First-principles data

RbMnSe2 in I-4m2, (100) surface, 3.9 Å film / hybrid DFT (HSE06) / WF 4.78 eV
tetragonal WRh₄Pt₄ in No. 139 / DFT (r2SCAN) / DOS within ~0.2 eV of EF 0.922 states/eV per atom
tetragonal Y₂Pd₂Au (100) surface in No. 127, 3.7 Å slab / DFT (r2SCAN) / WF 3.71 eV
monoclinic MgZnGa (110) surface in No. 12, 11.1 Å slab / DFT (PBEsol) / WF 4.41 eV
V₂Te₃, Bi_Te (site 1 of 3) in a sheet, Bi doping level: 16.7% / hybrid DFT (HSE06) (remark: doubtful) / WF 4.60 eV
TlTe in C2/c, In substituting for Tl, 1 in 16 / DFT (PBEsol) / energy of substitution 0.17 eV
orthorhombic Ba₂Pt₄Ga₃Sb in No. 21 / hybrid DFT (HSE06) / DOS within ~0.4 eV of EF 0.318 states/eV per atom
monoclinic Li₃PSO₃ in No. 8 / MACE-MPA-0 (machine-learned potential) / ω_max(Γ) of the simulation cell 970.6 cm-1
orthorhombic Ti₆Co₅ in No. 65, Tiᵢ⁰, supercell size: 33 atoms, chemical potential limit: Ti-rich / DFT (r2SCAN) (remark: doubtful: it includes the strain energy of another functional's geometry) / defect formation energy 0.33 eV
tetragonal Mg₂CuAl in No. 99, Ca_Mg (next to 1 Al, 4 Cu and 8 Mg), sublattice concentration 1/16 / DFT (r2SCAN) / energy of substitution 0.21 eV
ordered Ba₀.₅Sr₀.₅, (101̄0)-oriented slab, ~11 Å thick, outermost Ba replaced by Ca / HSEsol / DOS within ~0.2 eV of EF 1.037 states/eV per atom
chalcopyrite ZnGeP₂, Rh_Ge, sublattice concentration 1/10 / r2SCAN+rVV10 / total magnetization of the cell 0.935 μ_B / maximum atom-resolved spin moment 0.314 μ_B
monoclinic LiFeAl₂O₆ (010) surface in No. 12, 12.6 Å slab / hybrid DFT (HSE06) (remark: not the ground state) / valence band maximum below the vacuum level 7.38 eV
tetragonal Ba₉Ga₄ (110) surface in No. 87, 9.4 Å slab / optB88-vdW / DOS within ~0.2 eV of EF 1.413 states/eV per atom
trigonal InGa₂TeSe₂ in No. 156, P_Te (site 2 of 2), sublattice concentration 1/8 / rVV10 (remark: doubtful) / total magnetization of the cell 0.321 μ_B / maximum atom-resolved spin moment 0.034 μ_B
trigonal Sr₃Al₃Si₂NbO₁₄ in No. 150 / hybrid DFT (HSE06) / onset of the high-absorption region (α ≥ 10/μm) 5.684 eV / R at 589 nm 7.399 % / real refractive index (589 nm) 1.747 / extinction coefficient at 589 nm 0.000 / real refractive index (193 nm) 1.907 / extinction coefficient at 193 nm 0.394